Computed values

interstitial O at the asymmetric 48.9° Σ51 (1 -4 0)/(-10 -2 7) grain boundary in bcc Mo, number 1 of 121 candidate sites, most stable first, ranked by a machine-learned force field, solute areal density 0.81 nm⁻² / RPBE (remark: not checked against measurements) / E_seg relative to the most stable site in bulk Mo (negative if bound) -2.75 eV